Computed values

Formula	Symmetry	Theory	Conduction-band effective mass [m0]
HfAuIn	F4̄3m, No. 216	TASK	0.38